Calculated properties

r²SCAN predicts that In3Hf2Sc in P4/mmm has a Sc 3d orbital occupancy per atom of 1.9, a band center ε_3d − EF of occupied Sc states of -1.41 eV, a Hf 5d orbital occupancy per atom of 3.1, a band center ε_5d − EF of occupied Hf states of -1.79 eV, an In 5s orbital occupancy per atom of 1.0 and a band center ε_5s − EF of occupied In states of -6.22 eV. r2SCAN+rVV10 gives CrCoTe4 in P2/m a Te 5p orbital occupancy per atom of 4.2 and a band center ε_5p − EF of occupied Te states of -2.95 eV. r²SCAN gives EuCu2Ga3 in P6/mmm a Eu 5d orbital occupancy per atom of 1.9, a band center ε_5d − EF of occupied Eu states of -3.05 eV, a Eu 4f orbital occupancy per atom of 6.8, a band center ε_4f − EF of occupied Eu states of -0.34 eV, a Cu 3d orbital occupancy per atom of 9.7 and a band center ε_3d − EF of occupied Cu states of -3.53 eV. r²SCAN predicts that BaBiMgF7 in P21/c has a Ba 5p orbital occupancy per atom of 6.0, an occupied Ba 5p band center relative to the valence band maximum of -9.28 eV, a Bi 6s orbital occupancy per atom of 1.9, an occupied Bi 6s band center relative to the valence band maximum of -6.85 eV, a Bi 6p orbital occupancy per atom of 1.0 and an occupied Bi 6p band center relative to the valence band maximum of -3.80 eV. r²SCAN gives InAgPdZr in F-43m a Zr 4d orbital occupancy per atom of 3.0, a band center ε_4d − EF of occupied Zr states of -2.27 eV, a Pd 4d orbital occupancy per atom of 9.3, a band center ε_4d − EF of occupied Pd states of -3.31 eV, an Ag 4d orbital occupancy per atom of 9.7 and a band center ε_4d − EF of occupied Ag states of -5.54 eV. r²SCAN gives In4Sc5Y in P4/mmm an Y 4d orbital occupancy per atom of 2.3, a band center ε_4d − EF of occupied Y states of -0.96 eV, a Sc 3d orbital occupancy per atom of 1.8, a band center ε_3d − EF of occupied Sc states of -1.33 eV, an In 5s orbital occupancy per atom of 1.2 and a band center ε_5s − EF of occupied In states of -5.93 eV. r²SCAN gives PtRh2W in Ama2 a W 5d orbital occupancy per atom of 4.7, a band center ε_5d − EF of occupied W states of -3.75 eV, a Rh 4d orbital occupancy per atom of 8.2, a band center ε_4d − EF of occupied Rh states of -3.36 eV, a Pt 5d orbital occupancy per atom of 8.8 and a band center ε_5d − EF of occupied Pt states of -4.52 eV. r²SCAN gives MoWSc in Imma a Sc 3d orbital occupancy per atom of 1.7, a band center ε_3d − EF of occupied Sc states of -1.23 eV, a W 5d orbital occupancy per atom of 5.0, a band center ε_5d − EF of occupied W states of -2.00 eV, a Mo 4d orbital occupancy per atom of 5.4 and a band center ε_4d − EF of occupied Mo states of -2.03 eV. r2SCAN+rVV10 predicts that Ba2BS6 in P21/c has a Ba 5p orbital occupancy per atom of 6.0, an occupied Ba 5p band center relative to the valence band maximum of -12.20 eV, a B 2p orbital occupancy per atom of 2.4, a S 3p orbital occupancy per atom of 4.6 and an occupied S 3p band center relative to the valence band maximum of -2.64 eV. r²SCAN gives IrZr2CaO8 in Cmmm a Zr 4d orbital occupancy per atom of 1.7, an occupied Zr 4d band center relative to the valence band maximum of -3.55 eV, an Ir 5d orbital occupancy per atom of 6.0, an occupied Ir 5d band center relative to the valence band maximum of -5.01 eV, an O 2p orbital occupancy per atom of 4.9 and an occupied O 2p band center relative to the valence band maximum of -2.86 eV. r²SCAN predicts that GaAsO4·H2O in C2/c has a Ga 4s orbital occupancy per atom of 0.5, an occupied Ga 4s band center relative to the valence band maximum of -6.74 eV, a Ga 4p orbital occupancy per atom of 0.8, an occupied Ga 4p band center relative to the valence band maximum of -4.42 eV, a H 1s orbital occupancy per atom of 0.4 and an occupied H 1s band center relative to the valence band maximum of -7.21 eV. r2SCAN+U predicts that Os2FeK3O9 in P-3m1 has a K 3p orbital occupancy per atom of 5.9, a band center ε_3p − EF of occupied K states of -12.46 eV, a Fe 3d orbital occupancy per atom of 5.7, a band center ε_3d − EF of occupied Fe states of -6.57 eV, an Os 5d orbital occupancy per atom of 5.1 and a band center ε_5d − EF of occupied Os states of -5.62 eV. r²SCAN predicts that AlIrMnTa in F-43m has an Al 3p orbital occupancy per atom of 2.4 and an occupied Al 3p band center relative to the valence band maximum of -4.06 eV. r2SCAN+rVV10 predicts that C22H20CuN4O6 in P-1 has a C 2p orbital occupancy per atom of 2.6, an occupied C 2p band center relative to the valence band maximum of -5.40 eV, an O 2p orbital occupancy per atom of 4.5 and an occupied O 2p band center relative to the valence band maximum of -4.10 eV. r²SCAN gives ZnFe4 in I4/m a Fe 3d orbital occupancy per atom of 6.8, a band center ε_3d − EF of occupied Fe states of -2.62 eV, a Zn 3d orbital occupancy per atom of 9.9 and a band center ε_3d − EF of occupied Zn states of -7.51 eV. r²SCAN gives CaPt3Si2 in C2/m a Pt 5d orbital occupancy per atom of 9.1, a band center ε_5d − EF of occupied Pt states of -4.05 eV, a Si 3p orbital occupancy per atom of 3.0 and a band center ε_3p − EF of occupied Si states of -4.51 eV.